DFT results

Q: What does DD-PBE0 on HSE06 geometries give for the N$_{O}$–Ca$_{Hf}$ pair in monoclinic hafnia (space group P2$_{1}$/c, no. 14) (charge -2, spin 1/2, on the O site with 4 Hf at a mean 2.20 Å, about C1 symmetry, nucleus: O with 3 Hf at 2.11 to 2.16 Å and 1 Ca at 2.28 Å, 2.76 Å from the atom with the most spin)?
A: The ¹⁷O isotropic hyperfine coupling constant is -9.03 MHz, the A$_{dip}$(¹⁷O) (A∥ = A$_{iso}$ + 2A_dip) is -3.86 MHz, the ¹⁷O NQCC is 1.62 MHz and the ∫(ρ↑ − ρ↓) dV over the atom's Voronoi cell is 0.021 electrons.

Q: What does HSE06 ΔSCF on r²SCAN+rVV10 geometries give for a Si atom (in C4H12NO3Si; bonded to 2 H and N, and to O of the surface) of the adsorbed product of the step O-SiH2(NEt2)* + O3 → O-SiH2(NEtCHMe-OOOH)* (earlier: SiH2(NEt2)2 binds at O-H and loses NEt2 as HNEt2) on (101) surface of α-cristobalite SiO$_{2}$ with a single-silanol density of 4.9 nm⁻² (adsorption density 0.61 nm⁻²) (remark: not checked against measurements; the product may have lower forms)?
A: The Si 2p3/2 BE shift relative to Si with 2 H and 2 N neighbors in free SiH2(NEt2)2 molecules is 1.12 eV.